First-principles data

When a two-dimensional (2D) nanosheet of antimony sulfide (+1.6% uniaxial strain along the shortest lattice vector, other dimensions fixed) is calculated with HSE06@PBE, the ionisation energy is 6.3 eV. We ran hybrid DFT (HSE06) on a two-dimensional (2D) nanosheet of tungsten disulphide and found that its ionisation energy is 6.1 eV.